Calculated properties

Formula  Case  Theory  Remark  Result
amorphous oxide of In and Zn in the atomic ratio 1:3  In atom (bonded to 6 O; 2.21 Å from the defect) at an O vacancy (charge +2; the missing O was bonded to 4 In; nearest metals In at 2.2 Å, In at 2.5 Å, In at 2.6 Å, In at 2.6 Å and Zn at 2.9 Å)  DFT (r2SCAN)  not checked against measurements; a learned potential made the glass; without the cell's charged background, about 0.2 eV higher per unit of positive charge; with the core hole its sign may differ  In 1s binding energy shift without final-state effects, relative to the In average in the defect-free film 0.10 eV; initial-state In 1s core-level binding energy shift relative to the same atom in the defect-free structure 0.38 eV
the reaction RuCp2* → Ru(cyclo[CCHCHCHCH])(Cp)* + H* on Ru(0001) precovered with 3.8 NH per nm²  1.59 nm² cell  harmonic transition-state theory on RPBE//rev-vdW-DF2  any barrier to entering the layer is left out; may be too fast, as any rise to the separated fragments isn't counted  log10 of the reactive sticking coefficient at 300 °C, neglecting site blocking by the layer -12.9